DFT results

DFT-PBEsol gives CsZnInF6 (P312) an elastic stiffness constant C33 of 34.10 GPa, an elastic stiffness constant C44 of 10.67 GPa, a Poisson's ratio ν_H in the Hill approximation of 0.334, an aggregate compressional wave velocity V_P of 3.380 km/s, a v_t (polycrystal) of 1.687 km/s and a Debye temperature derived from elastic moduli of 211.0 K.

DFT-PBEsol gives Al3 As1 In1 Sb3 (No. 8) (remark: doubtful) a static relative permittivity of 14.

DFT-PBEsol predicts that Mg3HfTi2Zr3Pd3 (Cmm2) (remark: doubtful: it relaxed to a cell whose proportions differ from the given one's by over 8%) has an aggregate compressional wave velocity V_P of 4.605 km/s, a v_t (polycrystal) of 2.423 km/s and a Debye temperature derived from elastic moduli of 304.4 K.

HSE06+D3(BJ) predicts that Cl1 Cu2 H1 O1 (No. 99) has an electron effective mass m* of 0.38 m₀.

PBEsol+DMFT gives Mo1 S3 Sn1 Te1 (No. 156) a maximum dynamically screened moment of a d shell in the paramagnetic state of 0.000 μ_B, an instantaneous d-shell moment (maximum over sites) of 1.786 μ_B and a QP mass enhancement of 1.052.

r²SCAN-L predicts that RbAu2PTe4 (I222) has an electron effective mass m* of 0.69 m₀.

DFT-PBEsol predicts that Ge1 O4 Ti1 (No. 20) has a formation energy per atom of -2.3 eV/atom.

PET-OMat-S (machine-learned potential) gives Al6 B1 P7 (No. 160) a volume of 20 Å3/atom.

DFT (r2SCAN) predicts that Al1 Cu2 Y1 (No. 166) has a formation energy per atom of -0.4 eV/atom.

DFT (r2SCAN) predicts that CaMg5Se6 (C2/m) (-1% biaxial strain in the (100) plane) has a theoretical lowest direct band-gap energy E_dir of 3.273 eV.

hybrid DFT (HSE06) predicts that Al2 In1 P3 (No. 182) has an average DOS within approximately ±0.4 eV of the Fermi level of 0.242 states/eV per atom, a largest normal-mode wavenumber at the simulation cell's Brillouin-zone center of 361.0 1/cm and an alloy formation enthalpy from the P63/mmc parent compounds AlP and InP of 86.98 meV/atom.

DFT-PBEsol predicts that Ga3PAsSb (Cm) (on the lattice of In3PAsSb) has a lowest q = 0 optical phonon frequency ν_opt (minus sign if imaginary) of 50.22 1/cm.

evGW0@r²SCAN predicts that Al5P2AsSb2 (R3m) has a theoretical lowest direct band-gap energy E_dir of 1.404 eV.

rVV10 predicts that Mg2 Sc1 Sn1 (No. 123) has a formation energy per atom of -0.3 eV/atom.

DFT (r2SCAN) gives Ga (gallium) (No. 2) an average DOS within approximately ±0.4 eV of the Fermi level of 0.343 states/eV per atom.

DFT-PBEsol gives BaSr2Sb2 (P-3m1) a K_0 of 29 GPa.

DFT (r2SCAN) predicts that Cs1 Li2 P1 (No. 59) has a formation energy per atom of -0.7 eV/atom.

PET-OMat-S+D3(BJ) (machine-learned potential) gives La2TeSeS (P2/m) a volume of 32 Å3/atom.

DFT-PBEsol predicts that Mn3AgAs (P-4m2) has a volume of 18 Å3/atom.

DFT (r2SCAN) gives Ga1 S1 Se1 (No. 53) (remark: without LO-TO splitting) a highest-frequency Γ mode without LO–TO splitting of 411 1/cm.

DFT (LDA) gives Cl1 I3 Rb2 Zn1 (No. 71) a theoretical E_gap of 1.6 eV.

MS1 gives Al4 Pt1 (No. 139) a formation energy per atom of -0.4 eV/atom.

hybrid DFT (HSE06) gives Fe3 V1 Zr2 (No. 166) (remark: doubtful) an average DOS within approximately ±0.2 eV of the Fermi level of 0.474 states/eV per atom, a degree of spin polarisation around E_F of 44.25 % and a largest single-site spin moment (m_max) of 2.945 μ_B.

DFT (r2SCAN) predicts that C3Ge2Si (Imm2) has a hole effective mass (harmonic mean over directions) of 0.307 m₀.

WC gives Ca1 O3 Sr2 (No. 164) a theoretical lowest direct band-gap energy E_dir of 3.440 eV.

DFT (LDA) gives Pt1 Te4 Ti1 (No. 164) a volume of 25 Å3/atom.

DFT (r2SCAN) gives Br2 Cd1 Cl2 Na2 (No. 139) a volume of 29 Å3/atom.

DFT-PBEsol gives B3 N1 P2 (No. 156) a K_0 of 198 GPa.

DFT (LDA) gives Al2 Cd3 Ga1 Sb3 Te3 (No. 8) a theoretical E_gap of 0.4 eV.

r²SCAN+D3(BJ)-ATM predicts that F6 N1 O2 V1 (No. 65) (under 4 GPa pressure) has a volume of 11 Å3/atom.

HSE06+D3 gives Mg2In2S2Se3 (P-3m1) a theoretical lowest direct band-gap energy E_dir of 1.640 eV.

DFT (r2SCAN) gives HfC2 (P6/mmm) (on the lattice of HfB2) an average nearest-neighbor distance of 2.044 Å and a mean C-site bond distance (CN = 3) of 1.811 Å.